[HSE06 ΔSCF on r²SCAN+rVV10 geometries] OH-terminated amorphous HfO2 (6.7 OH nm⁻²), Cl atom (bonded to Ta, and to Hf of the surface) of intact adsorbed TaCl5, surface coverage 0.84 nm⁻² (remark: not checked against measurements; one small patch, and a learned potential made the glass; a bond of the surface opens): core-level Cl 2p3/2 binding-energy shift (relative to Cl bonded to Ta in gaseous TaCl5, a mean over 5 such atoms) = -2.62 eV